We ran DFT-r2SCAN on SiO2 (P3121) (α-quartz structure, in biaxial tension in (10-10), equal strains in the plane, free along its normal) and found that its interatomic distance of the most elongated Si-O neighbor pair at 12% applied biaxial strain is 1.684 angstrom, its interatomic distance of the most elongated Si-O neighbor pair at 14% applied biaxial strain is 1.706 angstrom, its interatomic distance of the most elongated Si-O neighbor pair at 16% applied biaxial strain is 1.731 angstrom, its interatomic distance of the most elongated Si-O neighbor pair at 18% applied biaxial strain is 1.757 angstrom, its interatomic distance of the most elongated Si-O neighbor pair at 20% applied biaxial strain is 1.786 angstrom and its interatomic distance of the most elongated Si-O neighbor pair at 22% applied biaxial strain is 1.817 angstrom.